Q: What does r²SCAN+rVV10 give for the reaction Mg-O + H2O → Mg-OH + H-O of one molecule with one Mg-O bond in amorphous CaMgSi2O6 (at one 1.97 Å bond picked as typical, with the attacked Mg bonded to 6 O, and the leaving O to 1 Si, 1 Mg and 1 Ca at angles of 101° and 129° to the bond) (remark: this method missed its lab check on reaction energies; a learned potential made the glass; other bonds change too; the search is unsure in glasses with a metal; the attacked bond doesn't fully break)?
A: The overall reaction energy from the free gas molecule and guest-free glass to the product (negative if downhill) is 0.16 eV.